Simulation summary

With transition-state theory on rev-vdW-DF2//r²SCAN+rVV10, we obtain for the reaction [C2H5O]* + Ru(EtCp)2 → EtCp* + [C2H5O]Ru(EtCp) (Ru(EtCp)2 = bis(ethylcyclopentadienyl)ruthenium) at a full inhibitor layer of ethanol (bound by EtOH + OH* → C2H5O* + H2O; 4.1 per nm²) on a-TiO<sub>2</sub> slab with 4.1 surface OH per nm² (A = 1.46 nm², P = 10 Pa) (remark: not checked against measurements; no saddle was found; one patch of a glass that a learned potential made; the products lie above the transition state; with estimated vibrations) a log10 of the reactive sticking coefficient at 250 °C of -24.0. With transition-state theory with Eckart tunneling on ωB97M-V//ωB97X-D3(BJ), we obtain for the gas-phase ligand exchange Ru(Me-amd)2(CO)2 + Al(CH3)3 → Ru(Me-amd)(CH3)(CO)2 + Al(Me-amd)(CH3)2 (Me-amd: N,N'-dimethylacetamidinate) (remark: not checked against measurements; overstated, as the saddle lies below the reactants) a log10 P<sub>rxn</sub> (per collision, T = 100 °C, high-pressure limit) of -4.2, a log10 P<sub>rxn</sub> (per collision, T = 200 °C, high-pressure limit) of -4.9, a log10 P<sub>rxn</sub> (per collision, T = 300 °C, high-pressure limit) of -5.3 and a log10 P<sub>rxn</sub> (per collision, T = 400 °C, high-pressure limit) of -5.5. With transition-state theory with Eckart tunneling on ωB97M-V//ωB97X-D3(BJ), we obtain for the gas-phase silylation reaction SiH<sub>2</sub>Cl<sub>2</sub> + SiHCl<sub>3</sub> → SiHCl<sub>2</sub>SiCl<sub>3</sub> + H<sub>2</sub> (remark: not checked against measurements) a log10 P<sub>rxn</sub> (per collision, T = 100 °C, high-pressure limit) of -43.6, a log10 P<sub>rxn</sub> (per collision, T = 200 °C, high-pressure limit) of -35.5, a log10 P<sub>rxn</sub> (per collision, T = 300 °C, high-pressure limit) of -30.2 and a log10 P<sub>rxn</sub> (per collision, T = 400 °C, high-pressure limit) of -26.4. Calculations on the reaction Hf(NMe2)4 → C8H23HfN4* + H* (by C-H scission; Hf(NMe2)4 = tetrakis(dimethylamido)hafnium) at a full inhibitor layer of methanesulfonic acid (bound by MeSO3H → CH3SO3* + ½ H2; 6.1 per nm²), less one molecule per cell, on bare tungsten(110) (A = 1.48 nm², P = 10 Pa) with transition-state theory on optB88-vdW//r²SCAN+rVV10 (remark: not checked against measurements; a lower path may exist; an unconfirmed saddle; the inhibitors move aside, over an unknown barrier; with estimated vibrations) yield a log10 of the reactive sticking coefficient at 250 °C of -16.9. Calculations on the reaction SiH3(NiPr2) → SiH2(NiPr2)* + H* (SiH3(NiPr2) = (diisopropylamino)silane) at a full inhibitor layer of (dimethylamino)trimethylsilane (bound by SiMe3(NMe2) → SiC5H14N* + ½ H2; 1.9 per nm²), less one molecule per cell, on bare Ru(0001) (1.57 nm² cell, gas at 10 Pa) with transition-state theory on optB88-vdW//r²SCAN+rVV10 (remark: not checked against measurements; an upper limit; with estimated vibrations) yield a log10 of the reactive sticking coefficient at 250 °C of 0.0. Calculations on the addition reaction MoO<sub>2</sub>I<sub>2</sub> + NH<sub>3</sub> → Mo(NH<sub>2</sub>O)(OH)I<sub>2</sub> in the gas phase with transition-state theory with Eckart tunneling on ωB97M-V//ωB97X-D3(BJ) (remark: not checked against measurements; part of the path wasn't followed, so the barrier may be higher; needs a change of spin, so may be far slower; may be far slower at low pressure) yield a log10 of the per-collision reaction efficiency for the triplet channel at 100 °C in the high-pressure limit of -41.5, a log10 of the per-collision reaction efficiency for the triplet channel at 200 °C in the high-pressure limit of -33.7, a log10 of the per-collision reaction efficiency for the triplet channel at 300 °C in the high-pressure limit of -28.6 and a log10 of the per-collision reaction efficiency for the triplet channel at 400 °C in the high-pressure limit of -25.0. With transition-state theory with Eckart tunneling on ωB97M-V//ωB97X-D3(BJ), we obtain for the gas-phase reaction Hf(MeCp)2(CH3)2 + B(OH)(OSiH3)2 → Hf(OB(OSiH3)2)(MeCp)(CH3)2 + MeCpH (second reactant: a molecular model of boron's hydroxyl; surface modeled: silica; MeCpH: 1-methylcyclopentadiene) (remark: not checked against measurements; part of the path wasn't followed, so the barrier may be higher) a log10 P<sub>rxn</sub> (per collision, T = 100 °C, high-pressure limit) of -17.4, a log10 P<sub>rxn</sub> (per collision, T = 200 °C, high-pressure limit) of -15.3, a log10 P<sub>rxn</sub> (per collision, T = 300 °C, high-pressure limit) of -13.8 and a log10 P<sub>rxn</sub> (per collision, T = 400 °C, high-pressure limit) of -12.8. Calculations on the reaction Mo(C6H6)2 → C12H11Mo* + H* (by C-H scission) at a full inhibitor layer of (dimethylamino)trimethylsilane (bound by SiMe3(NMe2) → SiC5H14N* + ½ H2; 2.0 per nm²), less one molecule per cell, on bare Mo(110) (1.54 nm² cell, gas at 10 Pa) with transition-state theory on rev-vdW-DF2//r²SCAN+rVV10 (remark: not checked against measurements; a structure isn't fully relaxed; with estimated vibrations) yield a log10 of the reactive sticking coefficient at 250 °C of 0.0. Calculations on the abstraction reaction ScCl<sub>3</sub> + H → ScCl<sub>2</sub> + HCl in the gas phase with transition-state theory with Eckart tunneling on ωB97M-V//ωB97X-D3(BJ) (remark: not checked against measurements; in ωB97M-V at 300 °C it's limited by the products' separation, so only an upper bound; overstated, as the saddle lies below the reactants) yield a log10 P<sub>rxn</sub> (per collision, T = 100 °C, high-pressure limit) of -6.9, a log10 P<sub>rxn</sub> (per collision, T = 200 °C, high-pressure limit) of -5.3, a log10 P<sub>rxn</sub> (per collision, T = 300 °C, high-pressure limit) of -4.3 and a log10 P<sub>rxn</sub> (per collision, T = 400 °C, high-pressure limit) of -3.6. Calculations on the gas-phase reaction SiCl(CH3)3 + SiH3NHSiH3 → Si(CH3)3(N(SiH3)2) + HCl (second reactant: a molecular model of an imide bridge; surface modeled: silicon nitride) with transition-state theory with Eckart tunneling on ωB97M-V//ωB97X-D3(BJ) (remark: not checked against measurements) yield a log10 P<sub>rxn</sub> (per collision, T = 100 °C, high-pressure limit) of -23.9, a log10 P<sub>rxn</sub> (per collision, T = 200 °C, high-pressure limit) of -20.2, a log10 P<sub>rxn</sub> (per collision, T = 300 °C, high-pressure limit) of -17.8 and a log10 P<sub>rxn</sub> (per collision, T = 400 °C, high-pressure limit) of -16.1. With transition-state theory on rev-vdW-DF2//r²SCAN+rVV10, we obtain for the reaction O-H* + Hf(NMe2)4 → O-Hf(NMe2)3* + HNMe2 (with further changes of bonds; Hf(NMe2)4 = tetrakis(dimethylamido)hafnium) on amorphous Si<sub>2</sub>N<sub>2</sub>O surface terminated with 1.7 NH<sub>2</sub>, 3.4 OH and 3.4 NH groups per nm² (A = 1.18 nm², P = 10 Pa) (remark: this method missed its lab check on sticking probabilities; its edge-sharing tetrahedra may be unusually reactive; one patch of a glass that a learned potential made; the slab has a lower form; with estimated vibrations) a log10 of the reactive sticking coefficient at 250 °C of -4.5. With transition-state theory on r²SCAN+rVV10, we obtain for the reaction MoCl5 → MoCl4* + Cl* (opening one of the surface's Si-O bonds) on SiO<sub>2</sub> (amorphous, dried, strained exposed Si, 1.4 free OH/nm²) (A = 1.45 nm², P = 10 Pa) (remark: this method missed its lab check on sticking probabilities; an upper limit; no saddle was found; one patch of a glass that a learned potential made; the slab has a lower form) a log10 of the reactive sticking coefficient at 250 °C of 0.0. With transition-state theory on r²SCAN+rVV10, we obtain for the reaction Ru(tmm)(CO)3 → Ru(CO)3* + tmm* (Ru(tmm)(CO)3 = tricarbonyl(trimethylenemethane)ruthenium) at a full inhibitor layer of bis(dimethylamino)dimethylsilane (bound by SiMe2(NMe2)2 → SiC4H12N* + C2H6N*; 1.3 per nm²), less one molecule per cell, on clean (001) surface of C54-TiSi<sub>2</sub> (A = 1.57 nm², P = 10 Pa) (remark: not checked against measurements; an upper limit; the slab has a lower form; with estimated vibrations) a log10 of the reactive sticking coefficient at 250 °C of 0.0. Calculations on the reaction OH* + MeSH → SMe* + H2O (MeSH = methanethiol) on a-Al<sub>2</sub>O<sub>3</sub> slab with 7.2 surface OH per nm² (A = 1.11 nm², P = 10 Pa) with transition-state theory on HSE06-D3(BJ)//r²SCAN+rVV10 (remark: r2SCAN+rVV10 missed its lab check on sticking probabilities; no saddle was found; one patch of a glass that a learned potential made; the slab has a lower form) yield a log10 of the reactive sticking coefficient at 250 °C of -6.6. With transition-state theory with Eckart tunneling on ωB97M-V//ωB97X-D3(BJ), we obtain for the gas-phase reaction Al(CH3CH(CH3)O)(CH3)2 + Si(OH)(OSiH3)3 → Al(OSi(OSiH3)3)(CH3CH(CH3)O)(CH3) + CH4 (second reactant: a molecular model of a lone silanol; surface modeled: silica) (remark: not checked against measurements; overstated, as the saddle lies below the reactants) a log10 P<sub>rxn</sub> (per collision, T = 100 °C, high-pressure limit) of -4.5, a log10 P<sub>rxn</sub> (per collision, T = 200 °C, high-pressure limit) of -5.5, a log10 P<sub>rxn</sub> (per collision, T = 300 °C, high-pressure limit) of -6.1 and a log10 P<sub>rxn</sub> (per collision, T = 400 °C, high-pressure limit) of -6.5. Calculations on the reaction N-H* + Hf(NMe2)4 → N-Hf(NMe2)3* + HNMe2 (Hf(NMe2)4 = tetrakis(dimethylamido)hafnium) on a-Si<sub>3</sub>N<sub>4</sub> slab terminated by NH<sub>2</sub> (4.3 nm⁻²) and NH (4.3 nm⁻²) (A = 1.16 nm², P = 10 Pa) with transition-state theory on rev-vdW-DF2//r²SCAN+rVV10 (remark: this method missed its lab check on sticking probabilities; crowded by its periodic images; its edge-sharing tetrahedra may be unusually reactive; one patch of a glass that a learned potential made; the slab has a lower form) yield a log10 of the reactive sticking coefficient at 250 °C of -4.9. Calculations on the reaction MoCl5 → MoCl4* + Cl* on NiSi(010) (bare, space group Pnma, shortest axis b) (A = 1.13 nm², P = 10 Pa) with transition-state theory on optB88-vdW//r²SCAN+rVV10 (remark: r2SCAN+rVV10 missed its lab check on sticking probabilities; an upper limit; no saddle was found; the slab has a lower form) yield a log10 of the reactive sticking coefficient at 250 °C of 0.0. Calculations on the reaction O-H* + MoO2Cl2 → O-MoO2Cl* + HCl at a full inhibitor layer of trimethoxy(propyl)silane (bound by Si(nPr)(OMe)3 + H* → SiC5H13O2* + CH4O; 1.8 per nm²), less one molecule per cell, on TiN(111) ending in a complete oxygen layer at the would-be nitrogen sites, with every third O atom bonded to H (A = 1.62 nm², P = 10 Pa) with transition-state theory on r²SCAN+rVV10 (remark: not checked against measurements; from a constrained structure, not a true saddle; the products lie above the transition state; with estimated vibrations) yield a log10 of the reactive sticking coefficient at 400 °C of 0.0. With transition-state theory with Eckart tunneling on ωB97M-V//ωB97X-D3(BJ) (ωB97X-V for some structures), we obtain for the gas-phase reaction MoOCl4 + SiF(OH)(OSiH3)2 → Mo(OSiF(OSiH3)2)(OH)Cl4 (second reactant: a molecular model of a silanol beside a fluoride; surface modeled: silica) (remark: not checked against measurements) a log10 P<sub>rxn</sub> (per collision, T = 100 °C, high-pressure limit) of -21.1, a log10 P<sub>rxn</sub> (per collision, T = 200 °C, high-pressure limit) of -18.3, a log10 P<sub>rxn</sub> (per collision, T = 300 °C, high-pressure limit) of -16.4 and a log10 P<sub>rxn</sub> (per collision, T = 400 °C, high-pressure limit) of -15.1. Calculations on the homogeneous gas reaction in which PtCl2(CO)2 and AlI3 swap ligands to yield PtClI(CO)2 and AlClI2 with transition-state theory with Eckart tunneling on ωB97M-V//ωB97X-D3(BJ) (remark: not checked against measurements; overstated, as the saddle lies below the reactants) yield a log10 P<sub>rxn</sub> (per collision, T = 100 °C, high-pressure limit) of 0.0, a log10 P<sub>rxn</sub> (per collision, T = 200 °C, high-pressure limit) of 0.0, a log10 P<sub>rxn</sub> (per collision, T = 300 °C, high-pressure limit) of -0.5 and a log10 P<sub>rxn</sub> (per collision, T = 400 °C, high-pressure limit) of -1.2. With transition-state theory with Eckart tunneling on ωB97M-V//ωB97X-D3(BJ), we obtain for the gas-phase reaction MoO2Cl2 + C6H5OH → MoO(OC6H5)(OH)Cl2 (second reactant: a molecular model of a phenolic hydroxyl; surface modeled: an oxidised carbon mask, or a resist) (remark: not checked against measurements) a log10 P<sub>rxn</sub> (per collision, T = 100 °C, high-pressure limit) of -16.1, a log10 P<sub>rxn</sub> (per collision, T = 200 °C, high-pressure limit) of -14.1, a log10 P<sub>rxn</sub> (per collision, T = 300 °C, high-pressure limit) of -12.8 and a log10 P<sub>rxn</sub> (per collision, T = 400 °C, high-pressure limit) of -11.9. With transition-state theory with Eckart tunneling on ωB97M-V//ωB97X-D3(BJ) (ωB97X-V for some structures), we obtain for the gas-phase reaction MoCl5 + Si(NH2)4 → Mo(NHSi(NH2)3)Cl4 + HCl (second reactant: a molecular model of an amino group; surface modeled: silicon nitride) (remark: not checked against measurements; another of the model's groups binds in the highest saddle, which may lie too low; overstated, as the saddle lies below the reactants) a log10 P<sub>rxn</sub> (per collision, T = 100 °C, high-pressure limit) of -4.6, a log10 P<sub>rxn</sub> (per collision, T = 200 °C, high-pressure limit) of -5.1, a log10 P<sub>rxn</sub> (per collision, T = 300 °C, high-pressure limit) of -5.4 and a log10 P<sub>rxn</sub> (per collision, T = 400 °C, high-pressure limit) of -5.6. Calculations on the gas-phase reaction SiCl3(CH2CH2CH3) + Si(O)(OSiH3)3 → SiCl3(CH2CHCH3) + Si(OH)(OSiH3)3 (second reactant: a molecular model of a non-bridging oxygen, which is an Si-O radical; surface modeled: silica) with transition-state theory with Eckart tunneling on ωB97M-V//ωB97X-D3(BJ) (remark: not checked against measurements; a lower saddle may exist; overstated, as the saddle lies below the reactants) yield a log10 P<sub>rxn</sub> (per collision, T = 100 °C, high-pressure limit) of -5.3, a log10 P<sub>rxn</sub> (per collision, T = 200 °C, high-pressure limit) of -5.9, a log10 P<sub>rxn</sub> (per collision, T = 300 °C, high-pressure limit) of -6.2 and a log10 P<sub>rxn</sub> (per collision, T = 400 °C, high-pressure limit) of -6.5. Calculations on the gas-phase reaction SiHCl<sub>3</sub> + HN(CH<sub>3</sub>)<sub>2</sub> → SiHCl<sub>2</sub>N(CH<sub>3</sub>)<sub>2</sub> + HCl with transition-state theory with Eckart tunneling on ωB97M-V//ωB97X-D3(BJ) (remark: this method missed its lab check on rates) yield a log10 P<sub>rxn</sub> (per collision, T = 100 °C, high-pressure limit) of -7.8, a log10 P<sub>rxn</sub> (per collision, T = 200 °C, high-pressure limit) of -7.4, a log10 P<sub>rxn</sub> (per collision, T = 300 °C, high-pressure limit) of -7.0 and a log10 P<sub>rxn</sub> (per collision, T = 400 °C, high-pressure limit) of -6.8. With transition-state theory with Eckart tunneling on ωB97M-V//ωB97X-D3(BJ), we obtain for the addition reaction VOCl<sub>3</sub> + N<sub>2</sub>H<sub>4</sub> → V(NH<sub>2</sub>NH)(OH)Cl<sub>3</sub> in the gas phase (remark: not checked against measurements; may be far slower at low pressure) a log10 P<sub>rxn</sub> (per collision, T = 100 °C, high-pressure limit) of -18.8, a log10 P<sub>rxn</sub> (per collision, T = 200 °C, high-pressure limit) of -16.3, a log10 P<sub>rxn</sub> (per collision, T = 300 °C, high-pressure limit) of -14.5 and a log10 P<sub>rxn</sub> (per collision, T = 400 °C, high-pressure limit) of -13.2. With transition-state theory with Eckart tunneling on ωB97M-V//ωB97X-D3(BJ), we obtain for gas-phase Si<sub>2</sub>H<sub>6</sub> activation by Rh(CH<sub>2</sub>CHCH<sub>2</sub>)(CO)<sub>2</sub> through oxidative addition to yield Rh(CH<sub>2</sub>CHCH<sub>2</sub>)(SiH<sub>3</sub>)<sub>2</sub>(CO)<sub>2</sub> (remark: this method missed its lab check on rates; may be far slower at low pressure) a log10 P<sub>rxn</sub> (per collision, T = 100 °C, high-pressure limit) of -9.9, a log10 P<sub>rxn</sub> (per collision, T = 200 °C, high-pressure limit) of -9.0, a log10 P<sub>rxn</sub> (per collision, T = 300 °C, high-pressure limit) of -8.4 and a log10 P<sub>rxn</sub> (per collision, T = 400 °C, high-pressure limit) of -7.9. Calculations on the gas-phase ligand exchange TiCl4 + SiH2I2 → TiCl3I + SiH2ClI with transition-state theory with Eckart tunneling on ωB97M-V//ωB97X-D3(BJ) (remark: not checked against measurements) yield a log10 P<sub>rxn</sub> (per collision, T = 100 °C, high-pressure limit) of -20.1, a log10 P<sub>rxn</sub> (per collision, T = 200 °C, high-pressure limit) of -17.0, a log10 P<sub>rxn</sub> (per collision, T = 300 °C, high-pressure limit) of -15.0 and a log10 P<sub>rxn</sub> (per collision, T = 400 °C, high-pressure limit) of -13.5. Calculations on the reaction C4H10O3P* + H2O → BuPO3H2 + OH* at a full inhibitor layer of butylphosphonic acid (bound by BuPO3H2 + OH* → PC4H10O3* + H2O; 4.7 per nm²) on a-Ta<sub>2</sub>O<sub>5</sub> slab with 4.7 surface OH per nm² (A = 1.27 nm², P = 10 Pa) with transition-state theory on ωB97M-V//r²SCAN+rVV10 (remark: r2SCAN+rVV10 missed its lab check on layers' densities and losses; a higher saddle may lie on the way; no saddle was found; one patch of a glass that a learned potential made; the barrier from the intact adsorbed state is unknown; the reference surface relaxed to a lower form; the slab has a lower form) yield a log10 of the reactive sticking coefficient at 250 °C of -11.1. With transition-state theory with Eckart tunneling on ωB97M-V//ωB97X-D3(BJ), we obtain for the ligand-exchange pathway from MoCl<sub>5</sub> + Zn(C<sub>2</sub>H<sub>5</sub>)<sub>2</sub> to Mo(C<sub>2</sub>H<sub>5</sub>)Cl<sub>4</sub> + Zn(C<sub>2</sub>H<sub>5</sub>)Cl in the gas phase (remark: not checked against measurements; overstated, as the saddle lies below the reactants) a log10 P<sub>rxn</sub> (per collision, T = 100 °C, high-pressure limit) of -4.0, a log10 P<sub>rxn</sub> (per collision, T = 200 °C, high-pressure limit) of -4.6, a log10 P<sub>rxn</sub> (per collision, T = 300 °C, high-pressure limit) of -4.9 and a log10 P<sub>rxn</sub> (per collision, T = 400 °C, high-pressure limit) of -5.2. With transition-state theory with Eckart tunneling on ωB97M-V//ωB97X-D3(BJ), we obtain for the abstraction reaction MoBr<sub>4</sub> + H → MoBr<sub>3</sub> + HBr in the gas phase (remark: not checked against measurements) a log10 P<sub>rxn</sub> (per collision, T = 100 °C, high-pressure limit) of -3.8, a log10 P<sub>rxn</sub> (per collision, T = 200 °C, high-pressure limit) of -3.3, a log10 P<sub>rxn</sub> (per collision, T = 300 °C, high-pressure limit) of -3.0 and a log10 P<sub>rxn</sub> (per collision, T = 400 °C, high-pressure limit) of -2.7. Calculations on the gas-phase reaction WF6 + SiH3OSiOSiH3 → W(SiF(OSiH3)2)F5 (second reactant: a molecular model of a twofold Si, which is a silylene; surface modeled: silica) with transition-state theory with Eckart tunneling on ωB97M-V//ωB97X-D3(BJ) (remark: not checked against measurements) yield a log10 P<sub>rxn</sub> (per collision, T = 100 °C, high-pressure limit) of -6.8, a log10 P<sub>rxn</sub> (per collision, T = 200 °C, high-pressure limit) of -6.6, a log10 P<sub>rxn</sub> (per collision, T = 300 °C, high-pressure limit) of -6.4 and a log10 P<sub>rxn</sub> (per collision, T = 400 °C, high-pressure limit) of -6.3. Calculations on gas-phase SiH<sub>2</sub>Cl<sub>2</sub> activation by RhH(CO)<sub>3</sub> through oxidative addition to yield RhH(SiH<sub>2</sub>Cl)Cl(CO)<sub>3</sub> with transition-state theory with Eckart tunneling on ωB97M-V//ωB97X-D3(BJ) (remark: this method missed its lab check on rates; may be far slower at low pressure) yield a log10 P<sub>rxn</sub> (per collision, T = 100 °C, high-pressure limit) of -14.2, a log10 P<sub>rxn</sub> (per collision, T = 200 °C, high-pressure limit) of -12.4, a log10 P<sub>rxn</sub> (per collision, T = 300 °C, high-pressure limit) of -11.3 and a log10 P<sub>rxn</sub> (per collision, T = 400 °C, high-pressure limit) of -10.5.